Calculated properties

## 4H-carborundum in P6<sub>3</sub>mc, substitutional Sc impurity at the Si site paired with a C monovacancy, 4H polytype, charge -2, spin 1/2, on the hexagonal site of C and the quasi-cubic site of Si, about Cs symmetry, nucleus: Si with 3 C at 1.90 to 1.95 Å, 2.73 Å from the atom with the most spin, mean of 2 alike
hybrid DFT (HSE06) results
remark: the isotropic part lacks core polarization
²⁹Si principal hyperfine coupling constant (smallest in magnitude): -244 MHz
intermediate-magnitude principal value of the ²⁹Si hyperfine tensor: -250 MHz
²⁹Si A-tensor eigenvalue of greatest magnitude: -324 MHz

## beta-trisilicon tetranitride, substitutional B impurity at the Si site paired with a substitutional Mg impurity at the Si site, charge 0, spin 1/2, about C1 symmetry, nucleus: Si with 4 N at 1.63 to 2.03 Å, 2.74 Å from the atom with the most spin
hybrid DFT (HSE06) results
remark: the isotropic part lacks core polarization
²⁹Si principal hyperfine coupling constant (smallest in magnitude): -14.1 MHz
intermediate-magnitude principal value of the ²⁹Si hyperfine tensor: -14.9 MHz
²⁹Si A-tensor eigenvalue of greatest magnitude: -28.4 MHz

## diamond cubic elemental silicon, Ca interstitial, charge 0, spin 1, about C3v symmetry, nucleus: Si with 4 Si at 2.31 to 2.49 Å and 1 Ca at 2.56 Å, 2.56 Å from the atom with the most spin, mean of 3 alike
hybrid DFT (HSE06) results
remark: probably depends on the cell's size; the isotropic part lacks core polarization
²⁹Si principal hyperfine coupling constant (smallest in magnitude): -44.8 MHz
intermediate-magnitude principal value of the ²⁹Si hyperfine tensor: -45.0 MHz
²⁹Si A-tensor eigenvalue of greatest magnitude: -47.9 MHz

## sinoite (disilicon dinitride oxide), substitutional Co impurity at the Si site, charge -2, spin 3/2, about C1 symmetry, nucleus: Si with 1 O at 1.56 Å and 3 N at 1.74 to 1.75 Å, 3.13 Å from the atom with the most spin
hybrid DFT (HSE06) results
remark: the isotropic part lacks core polarization
²⁹Si principal hyperfine coupling constant (smallest in magnitude): -3.91 MHz
intermediate-magnitude principal value of the ²⁹Si hyperfine tensor: -4.18 MHz
²⁹Si A-tensor eigenvalue of greatest magnitude: -5.76 MHz